Calculated properties

Ti3NbC4 [I4/mmm] was studied in r2SCAN, where its volume equals 10.4 Å³ per atom.
AgK15N16O16F32 [Cm, #8] was studied in r2SCANh, where its net magnetic moment equals 0.00 μB per atom.
Li2MgNb4O8 [P2/m] was studied in HSE06, where its calculated least direct gap equals 2.30 eV and its calculated band gap with spin-orbit coupling equals 2.26 eV.
Within r2SCAN+U, Ti4La4O12NF [F-43m, #216] is found to have a volume of 13.0 Å³ per atom.
WSn6Ag6Sb3Te16 [R-3m, #166] was studied in r2SCAN (remark: the magnetic order is undecided), where its largest atomic moment equals 1.63 μB, its magnetisation equals 0.03 T, its size of the spin polarisation at Fermi level equals 8 % and its lead of parallel spins over the best other order equals -14 meV per magnetic atom.
Within r2SCAN, hafnium indium nitride (Hf2In2N) [R-3m, #166] is found to have a density of 10.70 g/cm³, a cohesive energy of 5.36 eV/atom and a states at Fermi level of 0.345 per eV per atom.
The (130) face of Sc4HfSiO20As4 [I4_1/a, #88] was studied in r2SCAN, where its surface energy equals 0.80 J/m².
lithium rhodium antimonide (Li2RhSb) [F-43m, #216] was studied in r2SCAN+rVV10, where its shear modulus equals 37 GPa and its Young's modulus equals 99 GPa.
The (100) face of neodymium cadmium telluride (Nd2CdTe4) [Fd-3m, #227] was studied in r2SCAN (remark: may be polar), where its surface energy equals 0.44 J/m².
Mg2Cd2TeSe3 [C2] was studied in r2SCAN+rVV10, where its volume equals 28.7 Å³ per atom.
intermetallic Ta3Ru8Al3Sn2 [Pm-3m, #221] was studied in r2SCAN+rVV10, where its formation energy equals -0.64 eV per atom.
Within r2SCAN+rVV10, YHI2 [P63/mmc] is found to have a density of 5.37 g/cm³, an energy above competing phases of -65 meV/atom and a cohesive energy of 3.79 eV/atom.
Within r2SCAN, scandium zirconium nitride (Sc3Zr2N4) [R-3m, #166] is found to have a density of 5.23 g/cm³, an energy above competing phases of 60 meV/atom, a cohesive energy of 6.59 eV/atom and a states at Fermi level of 0.32 per eV per atom.
Na17Li3H2(CH3)2(CN2)8 [P1, #1] was studied in r2SCAN+rVV10, where its volume equals 11.8 Å³ per atom.
LaBaHOF2 [P4/nmm, #129] was studied in r2SCAN+rVV10, where its density equals 5.20 g/cm³ and its cohesive energy equals 5.52 eV/atom.
The (0001) surface of Sc5Pd4Pt5ZnSn4 [R3m] was studied in r2SCAN, where its surface energy equals 1.24 J/m².